CCHCHO* dissociation to CCHCO* + H* at the (111) surface of copper by rev-vdW-DF2 (remark: not checked against measurements) => reaction energy (each species adsorbed separately) 0.82 eV
CH3C(O)NCH2* dissociation to CH3C(O)NCH* + H* at the (111) surface of nickel by rev-vdW-DF2 (remark: not checked against measurements) => reaction energy (each species adsorbed separately) 0.06 eV